DFT results

Compound & Space group & Functional & Result \\
\hline
CaLaPdGe2 & C2/m & r²SCAN & field gradient Vzz (Ca) 0.29 ×10²¹ V/m²; field gradient's asymmetry (Ca) 0.75; quadrupole coupling size (Ca) 0.286 MHz; highest NQR line (Ca) 0.058 MHz; field gradient Vzz (La) -3.90 ×10²¹ V/m²; field gradient's asymmetry (La) 0.57 \\
FeRhPdPt & I$\bar{4}$m2 & r²SCAN & reflectance (450 nm) 68 %; reflectance (550 nm) 67 %; reflectance (633 nm) 68 %; reflectance (650 nm) 68 % \\
TaVNi & Amm2 & r²SCAN & nearest neighbours (V–Ni) 2.36 Å; nearest neighbours (V–V) 2.36 Å; nearest neighbours (Ni–Ni) 2.38 Å; nearest neighbours (Ta–Ni) 2.73 Å \\
Na$_{2}$AuSn$_{3}$ & P6$_{3}$/mmc & r²SCAN & states at the Fermi level 0.14 per eV per atom \\
K$_{3}$H$_{2}$Br & P$\bar{3}$m1 & r2SCAN+rVV10 & mean Bader charge (K) 0.80 e; mean Bader charge (H) -0.79 e; mean Bader charge (Br) -0.83 e \\
K$_{4}$BaV$_{6}$O$_{18}$ & R3c & r²SCAN & calculated least direct gap 3.43 eV \\
Rb2B2Se7 & C2/c & r2SCAN+rVV10 & quadrupole coupling size (B) 0.231 MHz; highest NQR line (B) 0.128 MHz \\
InSiP$_{3}$ & Pnma & r²SCAN & shear modulus 46.9 GPa; Young's modulus 117 GPa; Poisson ratio 0.24; density 3.82 g/cm³; hydrostatic bulk modulus 73.5 GPa; universal anisotropy index 0.31 \\
CaZr4Ru5 & P4/mmm & r²SCAN & shear modulus 74.7 GPa; Young's modulus 192 GPa; Poisson ratio 0.29; density 8.47 g/cm³; hydrostatic bulk modulus 149 GPa; universal anisotropy index 0.46 \\
Ba$_{3}$CuRu$_{2}$O$_{9}$ & C2/m & r2SCAN+U & mean Bader basin volume (Ba) 20.7 Å³; mean Bader basin volume (Cu) 8.8 Å³; mean Bader basin volume (Ru) 9.8 Å³; mean Bader basin volume (O) 11.8 Å³ \\
BaRuRhP$_{2}$ & I$\bar{4}$m2 & r²SCAN & unscreened plasma energy of free electrons 3.49 eV; least unscreened plasma energy over polarisations 2.17 eV; lowest plasmon 13.60 eV; sunlight absorbed by an opaque piece 56 %; daylight through a 10 nm film 33 %; width of hyperbolic range 0.00 eV \\
Ba3Ge6O9N4 & P3 & r²SCAN & mean Bader basin volume (Ba) 25.7 Å³; mean Bader basin volume (Ge) 8.3 Å³; mean Bader basin volume (O) 17.1 Å³; mean Bader basin volume (N) 15.7 Å³ \\
ordered Rb$_{2}$Sn$_{0.5}$Si$_{0.5}$S$_{3}$ & Cm & r2SCAN+rVV10 & distance to the next valence band 0.00 eV \\
Cs$_{3}$AuS$_{2}$ & R$\bar{3}$c & r2SCAN+rVV10 shifted to the HSE06 gap & refractive index at long wavelengths 1.95; electronic permittivity 3.79; refractive index at 589 nm 2.03; birefringence at long wavelengths 0.233; birefringence at 589 nm 0.285; Abbe number 15 \\
FrNaAg$_{2}$Po$_{2}$ & P$\bar{3}$m1 & r2SCAN+rVV10 & field gradient Vzz (Ag) 4.05 ×10²¹ V/m²; field gradient's asymmetry (Ag) 0.00; field gradient Vzz (Po) -24.8 ×10²¹ V/m²; field gradient's asymmetry (Po) 0.00 \\
KSrCoBr5 & C2/c & r2SCAN+U+rVV10 & nearest neighbours (Co–Br) 2.42 Å; nearest neighbours (Sr–Br) 2.91 Å; nearest neighbours (K–Br) 3.17 Å \\
KVHSe$_{2}$O$_{7}$ & P2$_{1}$/m & r2SCAN+U & mean Bader basin volume (K) 19.6 Å³; mean Bader basin volume (V) 7.5 Å³; mean Bader basin volume (H) 1.2 Å³; mean Bader basin volume (Se) 14.2 Å³; mean Bader basin volume (O) 15.4 Å³ \\
Y$_{10}$Ga$_{3}$Te$_{3}$ & P$\bar{6}$2m & r²SCAN & nearest neighbours (Y–Ga) 3.00 Å; nearest neighbours (Y–Te) 3.01 Å; nearest neighbours (Y–Y) 3.10 Å \\
Rb$_{3}$Np$_{2}$HfS$_{6}$ & C2/m & r2SCAN+rVV10 & formation energy -1.8 eV per atom \\
LaNi$_{3}$Cu$_{2}$ & Cmmm & r²SCAN & reflectance (450 nm) 59 %; reflectance (550 nm) 61 %; reflectance (633 nm) 65 %; reflectance (650 nm) 64 % \\
V$_{5}$Fe$_{4}$Co & P4/mmm & r²SCAN & electrons per atom (filled shells, V 3d) 3.9; band centre from the Fermi level (filled shells, V 3d) -2.33 eV; electrons per atom (filled shells, Fe 3d) 6.7; band centre from the Fermi level (filled shells, Fe 3d) -2.95 eV; electrons per atom (filled shells, Co 3d) 7.7; band centre from the Fermi level (filled shells, Co 3d) -2.59 eV \\
S & C2 & r2SCAN+rVV10 & elastic constant (C11) 24.3 GPa; elastic constant (C12) 4.7 GPa; elastic constant (C13) 13.5 GPa; elastic constant (C22) 18.3 GPa; elastic constant (C23) 8.2 GPa; elastic constant (C33) 61.8 GPa \\
AuSbOS & P2$_{1}$ & r²SCAN & mean Bader basin volume (Au) 28.6 Å³; mean Bader basin volume (Sb) 24.9 Å³; mean Bader basin volume (O) 15.5 Å³; mean Bader basin volume (S) 23.1 Å³ \\
alpha-TeO$_{2}$ & - & r²SCAN & hole mass (in the ab plane) 2.4 m_e; hole mass (along c) 2.3 m_e \\